DFT results

Crystal, Symmetry, Theory, Result
In2PbSn2, Cmcm, r²SCAN, formation energy per atom 0.08 eV atom⁻¹
Sm7Mo7O30, P-1, r2SCAN+U, calculated density 6.49 g/cm³; energy above the convex hull of competing phases 79 meV per atom